Simulation summary

Compound & System & Functional & Remark & Segregation energy E_seg (zero: solute substituting in bulk TiSi2, negative: bound) [eV] \\
\hline
Ru replacing Si at the (113) twin boundary in C54-phase TiSi2 & substituting on the most compressed Si site, one solute atom per 0.72 nm², with a the shortest axis and c the longest & r2SCAN meta-GGA & not checked against measurements & -1.01 \\